Simulation summary

Crystal, Case, Theory, Remark, Result
gas-phase reaction CH3NHCHCH2 → CH2CHNH + CH3, -, rev-vdW-DF2//PBE0-D3(BJ), -, reaction enthalpy at 298 K 297.7 kJ/mol
gas-phase reaction TaF4(NMe2) → TaHF4 + MeN=CH2, -, CCSD(T)//PBE0-D3(BJ), not checked against measurements, reaction enthalpy at 298 K 218.8 kJ/mol
gas-phase reaction In(iPr-fmd)3 + H2O → In(OH)(iPr-fmd)2 + HiPr-fmd, "iPr-fmd: N,N'-diisopropylformamidinato", PBE0-D3(BJ), not checked against measurements, reaction enthalpy at 298 K 52.6 kJ/mol; reaction entropy at 298 K and 1 bar 94 J/(mol K)
gas-phase reaction SiH2I2 + HF → SiHFI2 + H2, -, CCSD(T)//PBE0-D3(BJ), -, reaction enthalpy at 298 K -117.8 kJ/mol
the gas-phase reaction Si(CH3)3(OCH3) + Si(NH2)(OSiH3)3 → Si(CH3)3(NH2) + Si(OCH3)(OSiH3)3, second reactant: a molecular model of an amino group on oxide; surface modeled: silicon oxynitride, ωB97M-V//ωB97X-D3(BJ), not checked against measurements, reaction enthalpy at 298 K 2.8 kJ/mol; Gibbs energy of reaction at 100 °C and 1 bar 1.4 kJ/mol; Gibbs energy of reaction at 200 °C and 1 bar 1.3 kJ/mol; Gibbs energy of reaction at 300 °C and 1 bar 1.3 kJ/mol; Gibbs energy of reaction at 400 °C and 1 bar 1.3 kJ/mol
the gas-phase oxidative addition Mo(CO)5 + SiH2Cl2 → MoH(SiHCl2)(CO)5, -, PBE0-D3(BJ)//ωB97X-D3(BJ), the same calculation in ωB97M-V missed its lab check on transition metals' reaction enthalpies; the bond is only partly broken in the product, reaction enthalpy at 298 K -81.5 kJ/mol
gas-phase reaction CF2O → CFO + F, -, RPBE//PBE0-D3(BJ), -, reaction enthalpy at 298 K 483.0 kJ/mol
homogeneous gas-phase ligand metathesis NbI₅ + SiH₃N(CH₃)₂ → Nb(N(CH₃)₂)I4 + SiH₃I, -, PBE0-D3(BJ)//ωB97X-D3(BJ), not checked against measurements, reaction enthalpy at 298 K -43.9 kJ/mol
gas-phase reaction Y(dmap)3 + H2O → Y(OH)(dmap)2 + Hdmap, dmap: 1-dimethylamino-2-propoxo, r2SCAN-D4//PBE0-D3(BJ), not checked against measurements, reaction enthalpy at 298 K 42.9 kJ/mol
gas-phase reaction ZrCl3(NEt2) → ZrHCl3 + EtN=CHMe, -, PBE0-D3(BJ), not checked against measurements, reaction enthalpy at 298 K 225.4 kJ/mol; reaction entropy at 298 K and 1 bar 177 J/(mol K)
"ZrF₄ + CH₃ → ZrF₃ + CH₃F (abstraction, gas phase)", -, CCSD(T)//ωB97X-D3(BJ), the same calculation in ωB97M-V missed its lab check on transition metals' reaction enthalpies, reaction enthalpy at 298 K 197.5 kJ/mol
gas-phase reaction InMe2(StBu) → InMe2(SH) + Me2C=CH2, -, ωB97M-V//PBE0-D3(BJ), not checked against measurements, reaction enthalpy at 298 K 64.8 kJ/mol; Gibbs energy of reaction at 298 K and 1 bar 9 kJ/mol; Gibbs energy of reaction at 500 K and 1 bar -31 kJ/mol; Gibbs energy of reaction at 700 K and 1 bar -70 kJ/mol
gas-phase reaction cyclo[C(O)CH2CHCHCHCHCHCH] → cyclo[C(O)CH2CHCHCHCHCCH] + H, -, rev-vdW-DF2//PBE0-D3(BJ), "not checked against measurements; a species has a lower, rearranged form", reaction enthalpy at 298 K 392.8 kJ/mol
homogeneous gas-phase ligand metathesis RhCl(PF₃)₂ + SiH₃N(CH₃)₂ → Rh(N(CH₃)₂)(PF₃)₂ + SiH₃Cl, -, PW6B95-D3(BJ)//ωB97X-D3(BJ), not checked against measurements, reaction enthalpy at 298 K 24.6 kJ/mol
gas-phase reaction HfCl3(NEt2) → HfCl3(NHEt) + C2H4, -, ωB97M-V//PBE0-D3(BJ), not checked against measurements, reaction enthalpy at 298 K 80.6 kJ/mol; Gibbs energy of reaction at 298 K and 1 bar 30 kJ/mol; Gibbs energy of reaction at 500 K and 1 bar -6 kJ/mol; Gibbs energy of reaction at 700 K and 1 bar -42 kJ/mol
gas-phase reaction SiF(CH3)3 → C2H6 + SiFCH3, -, RPBE//PBE0-D3(BJ), not checked against measurements, reaction enthalpy at 298 K 216.2 kJ/mol